Simulation summary

| Crystal | Space group | Case | Theory | Remark | Result |
|---|---|---|---|---|---|
| cubic NTi | Fm-3m, cubic | interstitial fluorine atom (F_i), F at its preferred site, with 4 Ti and 4 N in its coordination shell | r2SCAN meta-GGA | - | partial charge on fluorine from Bader analysis -0.77 e; fluorine atomic volume V from Bader partitioning 6.7 Å^3 |
| hydroxylated m-HfO2(-111) slab with 2.3 singly coordinated and 2.3 bridge-bonded OH groups per nm² of surface | - | F atom (bonded to Xe, and to Hf of the surface) of intact adsorbed XeF2, adsorbate coverage of 0.76 per nm² | r2SCAN on r2SCAN+rVV10 geometries | at best metastable, as a reacted form is lower; less sure, as electrons probably drifted into a level that the hole pulls down | final-state Bader charge of F, including the core-hole charge -0.02 e; extra electrons in the adsorbate's Bader volumes with the core hole relative to the ground state (overestimate of charge transfer) 0.27 |
| Mo | Im-3m | F off-centre on a vacant Mo site, 108-site supercell | r2SCAN meta-GGA | - | partial charge on fluorine from Bader analysis -0.79 e; nearest F–Mo separation 2.18 Å; off-center displacement of F 1.05 Å; coordination number of F 5; V_rel -1.5 Å^3; minimum principal value of the elastic dipole tensor Pij -3.2 eV |
| bare Ir(111) | - | F atom (bonded to Ir of the surface; one of 2 alike) of the adsorbed product of the step WF5* → WF4* + F* (earlier: WF6 dissociates at its bond to F), coverage 0.98 per nm² | r2SCAN on r2SCAN+rVV10 geometries | the product may have lower forms | Bader effective charge of fluorine in the ground state -0.55 e; final-state Bader charge of F, including the core-hole charge 0.01 e; extra electrons in the adsorbate's Bader volumes with the core hole relative to the ground state (overestimate of charge transfer) 0.51 |
| m-phase HfO2(010) film between TiN(001) contacts with 7.5 added oxygen atoms per square nanometer | - | added F atom (bonded to 1 Ti at 1.98 Å and 1 Hf at 2.02 Å with an angle of 127°; 1.6 Å into the monoclinic HfO2(010) from the electrode's outer plane) at F on O's site (1.6 Å into the monoclinic HfO2(010) from the electrode's outer plane) in a stack | r2SCAN meta-GGA | one small model of the interface | Bader atomic charge QB(F) in the electronic ground state -0.77 e; number of extra electrons on the core-ionised atom in bands within approximately 1 eV of the Fermi level 0.00 |
| cubic CaF2 | - | fluorine–hydrogen defect pair (F_i–H_i), in the q = 0 charge state | r2SCAN meta-GGA | - | net atomic charge from Bader analysis for one F atom 0.5 Å from the center of the defect -0.82 e; net atomic charge from Bader analysis for one F atom 1.8 Å from the center of the defect -0.82 e; mean Bader charge on 3 F atoms at 2.3 Å from the defect centre -0.84 e; mean Bader charge on 3 Ca atoms at 2.6 Å from the defect centre 1.69 e; mean Bader charge on 3 F atoms at 2.7 Å from the defect centre -0.84 e; net atomic charge from Bader analysis for one F atom 2.9 Å from the center of the defect -0.84 e |
| bare RuAl(110) surface | - | F atom (bonded to C, and to Ru of the surface) of intact adsorbed CF3, adsorbate coverage of 1.00 per nm² | r2SCAN on r2SCAN+rVV10 geometries | at best metastable, as a reacted form is lower | Bader effective charge of fluorine in the ground state -0.65 e; final-state Bader charge of F, including the core-hole charge 0.00 e; extra electrons in the adsorbate's Bader volumes with the core hole relative to the ground state (overestimate of charge transfer) 0.46 |
| low quartz (O2Si) | - | boron–fluorine defect pair (BSi–FO), charge 0, atom: F with 1 Si at 1.59 Å, part of the defect | r2SCAN meta-GGA | - | ground-state partial charge on fluorine from Bader analysis -0.85 e |
| β-Si3N4(0001) (6.0 NH2/nm², 6.0 NH/nm²) | - | F atom (in C2F3O2, which has no bond to the surface; bonded to C; one of 3 alike) of reacted CF3COOH (split into C2F3O2 (with no bond to the surface) and H (on N)), adsorbate coverage of 0.67 per nm² | r2SCAN on r2SCAN+rVV10 geometries | other products may be lower | Bader effective charge of fluorine in the ground state -0.67 e; final-state Bader charge of F, including the core-hole charge 0.07 e; extra electrons in the adsorbate's Bader volumes with the core hole relative to the ground state (overestimate of charge transfer) 0.07; full span of initial-state F 1s XPS shifts within the set of like atoms (highest − lowest) 0.09 eV |
| clean Cu(111) | - | F atom (bonded to 3 Cu of the surface; one of 2 alike) of reacted XeF2 (split into Xe (with no bond to the surface) and 2 × F (on Cu)), adsorbate coverage of 1.14 per nm² | r2SCAN on r2SCAN+rVV10 geometries | other products may be lower | Bader effective charge of fluorine in the ground state -0.72 e; final-state Bader charge of F, including the core-hole charge -0.07 e; extra electrons in the adsorbate's Bader volumes with the core hole relative to the ground state (overestimate of charge transfer) 0.38 |
| additional F atom in a-Ta36Si14N50 | - | in one cell, at the most stable site, with nearby atoms Ta 2.05, Ta 2.19, N 2.42 Å away | r2SCAN meta-GGA | a learned potential made the glass | F net atomic charge (Bader partitioning) -0.77 e; partial atomic volume Ω_F (rough estimate) 2.7 Å^3; Δr_max over all host atoms (found for N) 0.25 Å |
| pristine am-InGaZnO4 surface | - | F atom (bonded to Xe, and to Ga of the surface) of intact adsorbed XeF2, adsorbate coverage of 0.86 per nm² | r2SCAN on r2SCAN+rVV10 geometries | one small patch, and a learned potential made the glass; at best metastable, as a reacted form is lower | Bader effective charge of fluorine in the ground state -0.63 e |
| 2H-MoS2 | P63/mmc, hexagonal | carbon–fluorine defect pair (CS–FS), 2H polytype, at the measured lattice, charge -1, atom: F with 3 Mo at 2.23 to 2.79 Å, 1 C at 2.51 Å and 2 S at 2.87 Å, part of the defect | r2SCAN meta-GGA | - | ground-state partial charge on fluorine from Bader analysis -0.73 e |
| clean Co(0001) | - | F atom (in F4S; bonded to S; F-S 1.55 Å; one of 2 alike) of reacted SF6 (split into F4S (on Co) and 2 × F (on Co)), adsorbate coverage of 1.19 per nm² | r2SCAN on r2SCAN+rVV10 geometries | other products may be lower | Bader effective charge of fluorine in the ground state -0.66 e; full span of initial-state F 1s XPS shifts within the set of like atoms (highest − lowest) 0.05 eV |
| tetragonal Al3Ru2 | I4/mmm, tetragonal | F_i diffusion, F surrounded by 2 Al and 2 Ru at the rate-determining saddle point for three-dimensional diffusion | r2SCAN meta-GGA | - | partial charge on fluorine from Bader analysis -0.95 e; fluorine atomic volume V from Bader partitioning 8.4 Å^3 |
| gaseous sulfur hexafluoride (SF6) | - | F atom (bonded to S; one of 6 alike), isolated molecule | r2SCAN on r2SCAN+rVV10 geometries | - | Bader effective charge of fluorine in the ground state -0.67 e; final-state Bader charge of F, including the core-hole charge 0.06 e |